{"compound": "MgMo2Pt3", "space_group": "P4/mmm", "method": "PBEsol", "lowest optical phonon frequency at Γ (imaginary shown as negative) [cm-1]": 67.13, "phonon resistivity ρph perpendicular to c at room temperature [μΩ cm]": 27.29, "e-ph resistivity at room temperature (I ∥ c) [μΩ cm]": 23.74, "total EPC strength λ": 0.572, "mean free path of electrons at room temperature [nm]": 5.418}
{"compound": "CaYCuAl", "space_group": "F-43m", "method": "PET-OMat-S (machine-learned potential)", "lowest optical phonon frequency at Γ (imaginary shown as negative) [cm-1]": 77.26}